Calculated properties

r²SCAN+rVV10 gives monoclinic ordered Mg0.2Cd0.8BeSe1.5S0.5(010) (#7) a surface energy of 0.52 J m⁻². r²SCAN+rVV10 gives triclinic K8Sr8PbSn7HCl38F (#1) a V/N of 26.3 Å³ per atom. r2SCAN predicts that trigonal KNb12C8Se8 (#164) has a bulk modulus of 60 GPa. r²SCAN+rVV10 gives tetragonal Sr2ZnN2 (#139) a G-modulus of 39 GPa and a Young's modulus of elasticity of 99 GPa.